First-principles data

| formula | space group | case | method | remark | result |
|---|---|---|---|---|---|
| Pt | Fm-3m | (110) surface, 15.3 Å slab, with a stepped cut in a cell of 2.79 × 7.88 Å, for the outermost Pt atom | r²SCAN | a lower, probably false magnetic state was set aside | Bader effective charge Q -0.08 e; nearest-neighbor Pt-Pt distance 2.678 Å |
| hexagonal AlN | P6$_{3}$mc | (01$\bar{1}$2) facet, structure: wurtzite, slab: 18.3 Å, cut: stepped, surface cell: 6.21 × 7.96 Å, cell angle: 67°, site: Al on one of the two faces, depth below the outermost atom: 1.64 Å | r²SCAN | may depend on the slab's thickness | Bader effective charge Q 2.40 e; shortest aluminum-nitrogen distance 1.764 Å |
| cubic Si | Fd$\bar{3}$m | (311) facet, stepped cleavage, slab 18.0 Å thick, in-plane lattice vectors of 7.69 and 13.33 Å at 73° to each other, silicon atom 0.42 Å deeper than the top atom of one face | r²SCAN | - | Bader effective charge Q 0.19 e; nearest-neighbor Si-Si distance 2.424 Å |
| hexagonal TaN | P$\bar{6}$m2 | (11$\bar{2}$0) facet, WC-type structure, 16.1 Å slab, with a stepped cut in a cell of 2.88 × 10.17 Å, on one of the slab's two faces, for the N atom 0.18 Å below the outermost atom | r²SCAN | r2SCAN probably overstates the clean faces' magnetism | Bader effective charge Q -1.60 e; shortest nitrogen-tantalum distance 2.06 Å |
| cubic TiC | Fm$\bar{3}$m | (110) facet, slab thickness 15.3 Å, stepped cleavage surface, lateral cell dimensions 4.33 × 6.12 Å, Ti at depth 0.05 Å from the uppermost atom | r²SCAN | - | Bader effective charge Q 1.69 e; shortest titanium-carbon distance 1.984 Å |
| cubic RuAl | Pm$\bar{3}$m | (100) facet, 17.9 Å slab, cut between atomic planes 1.49 Å apart, with Ru outermost on one side and Al on the other, reconstructed in a cell of 4.22 × 4.22 Å, on the side cut with Al outermost, for the outermost Al atom | r²SCAN | r2SCAN probably overstates the clean faces' magnetism | Bader effective charge Q 1.66 e; shortest aluminum-ruthenium distance 2.437 Å; magnetic moment on the atom 0.00 μ_B |
| cubic PbTe | Fm$\bar{3}$m | (110) facet, slab thickness 16.2 Å, stepped cleavage surface, lateral cell dimensions 6.54 × 9.24 Å, Pb at depth 2.23 Å from the uppermost atom | r²SCAN | - | Bader effective charge Q 0.74 e; shortest lead-tellurium distance 3.07 Å |
| tetragonal MoSi$_{2}$ | I4/mmm | (100) facet, structure type C11b, slab: 16.0 Å, cut: stepped, surface cell: 3.20 × 15.63 Å, site: Si, depth below topmost atom: 1.44 Å | r²SCAN | - | Bader effective charge Q -0.01 e; nearest-neighbor Si-Si distance 2.496 Å |
| NbC | Fm-3m | (111) surface, 15.5 Å slab, with a stepped cut in a cell of 6.34 × 6.34 Å at 60°, on one of the slab's two faces, for the outermost C atom | r²SCAN | - | Bader effective charge Q -1.44 e; shortest carbon-niobium distance 2.074 Å |
| cubic PtAl$_{2}$ | Fm$\bar{3}$m | (100) facet, fluorite-type structure, 17.7 Å slab, with a stepped cut in a cell of 4.17 × 8.34 Å, on one of the slab's two faces, for the Al atom 1.56 Å below the outermost atom | r²SCAN | - | Bader effective charge Q 1.80 e; shortest aluminum-platinum distance 2.652 Å |
| cubic CaF$_{2}$ | Fm$\bar{3}$m | (110) facet, fluorite-type structure, 15.4 Å slab, with a stepped cut in a cell of 3.84 × 10.87 Å, for the F atom 1.86 Å below the outermost atom | r²SCAN | - | Bader effective charge Q -0.85 e; shortest fluorine-calcium distance 2.294 Å |
| cubic C | Fd$\bar{3}$m | (110) facet, slab thickness 18.9 Å, stepped cleavage surface, lateral cell dimensions 2.52 × 7.12 Å, C at depth 2.28 Å from the uppermost atom | r²SCAN | - | Bader effective charge Q 0.03 e; nearest-neighbor C-C distance 1.52 Å; magnetic moment on the atom 0.00 μ_B |